Calculated properties

When a Si atom (in C3H9Si; bonded to 3 C, and to O of the surface) of reacted SiMe3Cl (split into C3H9Si (on O) and Cl (on Y)) on hydroxylated bixbyite Y2O3(111), with 3.1 bridging OH per nm² (coverage 0.52 per nm²) is calculated with r²SCAN ΔSCF on r²SCAN+rVV10 geometries (remark: not checked against measurements; other products may be lower), the Si 2p3/2 CLS (ref.: Si bonded to 3 C and 1 Cl in gas-phase TMSCl) is -2.27 eV, the Si 2p3/2 ΔE<sub>i</sub>, initial-state part, relative to Si bonded to 3 C and Cl in gaseous TMCS is -1.40 eV and the final-state (screening) part of the Si 2p3/2 shift relative to Si bonded to 3 C and Cl in gaseous SiMe3Cl is -0.87 eV.

We ran PBEsol ΔSCF on r²SCAN+rVV10 geometries on a Si atom (bonded to 2 H and I, and to O of the surface) of intact adsorbed SiH2I2 on bare monoclinic ZrO2(-111) (coverage 0.75 per nm²) (remark: not checked against measurements; partly dissociated, with a bond stretched by over 18%; at best metastable, as a reacted form is lower) and found that its Si 2p3/2 core-level shift relative to Si bonded to 2 H and 2 I in gas-phase SiH<sub>2</sub>I<sub>2</sub> is -1.34 eV.

When a Si atom (bonded to H and 3 Cl, and to N of the surface) of intact adsorbed SiHCl3 on bare β-Si3N4(0001) (coverage 0.67 per nm²) is calculated with r²SCAN ΔSCF on r²SCAN+rVV10 geometries (remark: not checked against measurements; the surface is metastable, as it has a lower form; at best metastable, as a reacted form is lower; less sure, as electrons probably drifted into a level that the hole pulls down), the Si 2p3/2 CLS (ref. Si bonded to H and 3 Cl in SiHCl<sub>3</sub> gas) is -0.14 eV and the final-state relaxation contribution to the Si 2p3/2 core-level binding-energy shift vs. gaseous SiHCl<sub>3</sub> (Si bonded to H and 3 Cl) is -1.70 eV.

We ran HSE06 ΔSCF on r²SCAN+rVV10 geometries on a Si atom (in Cl4Si2; bonded to 3 Cl and Si) of the adsorbed product of the step O-H* + O-Si(SiCl3)Cl2* → (O)2Si(SiCl3)Cl* + HCl (earlier: Si2Cl6 binds at O-H and loses Cl as HCl; SiCl3 = trichlorosilyl) on α-Al<sub>2</sub>O<sub>3</sub> (0001) (hydroxylated, bridging OH: 15.3 nm⁻²) (areal coverage of 0.73 per square nanometer) (remark: not checked against measurements; the product may have lower forms) and found that its Si 2p3/2 core-level shift with respect to Si bound to 3 Cl and another Si in gaseous Si<sub>2</sub>Cl<sub>6</sub> is -2.13 eV.

We ran r²SCAN ΔSCF on r²SCAN+rVV10 geometries on a Si atom (in C3H9Si; bonded to 3 C, and to O of the surface) of reacted SiMe3Cl (split into C3H10OSi (with OH from the slab, with no bond to the surface) and Cl (on Zn)) on hydroxylated wurtzite ZnO(10-10) with 3.0 on-top OH, 3.0 μ-OH and 3.0 H<sub>2</sub>O per square nanometre (areal coverage of 0.75 per square nanometer) (remark: not checked against measurements; other products may be lower) and found that its Si 2p3/2 CLS (ref.: Si bonded to 3 C and 1 Cl in gas-phase TMSCl) is -1.21 eV, its Si 2p3/2 ΔE<sub>i</sub>, initial-state part, relative to Si bonded to 3 C and Cl in gaseous TMCS is -0.48 eV and its final-state (screening) part of the Si 2p3/2 shift relative to Si bonded to 3 C and Cl in gaseous SiMe3Cl is -0.73 eV.

We ran r²SCAN ΔSCF on r²SCAN+rVV10 geometries on a Si atom (bonded to 2 F, and to O of the surface) of intact adsorbed SiF2 on α-quartz SiO2(0001) with 9.7 geminal silanols per nm² (coverage 0.70 per nm²) (remark: not checked against measurements) and found that its Si 2p3/2 binding energy shift relative to Si bonded to 2 F in gas-phase SiF<sub>2</sub> is -2.19 eV, its initial-state contribution to the Si 2p3/2 core-level shift relative to Si bonded to 2 F in gas-phase SiF<sub>2</sub> is -0.80 eV and its Si 2p3/2 BE shift due to final-state effects, referenced to Si with 2 bonded F neighbors in SiF<sub>2</sub> vapor is -1.39 eV.

When a Si atom (bonded to 4 Cl, and to 2 O of the surface) of intact adsorbed SiCl4 on HfO<sub>2</sub>(001) (monoclinic, clean surface) (areal coverage of 0.95 per square nanometer) is calculated with r²SCAN ΔSCF on r²SCAN+rVV10 geometries (remark: not checked against measurements; the surface is metastable, as it has a lower form; at best metastable, as a reacted form is lower), the Si 2p3/2 binding energy shift relative to Si bonded to 4 Cl in gas-phase SiCl<sub>4</sub> is -2.19 eV, the initial-state contribution to the Si 2p3/2 core-level shift relative to Si bonded to 4 Cl in gas-phase SiCl<sub>4</sub> is -0.76 eV and the Si 2p3/2 BE shift due to final-state effects, referenced to Si with 4 bonded Cl neighbors in SiCl<sub>4</sub> vapor is -1.43 eV.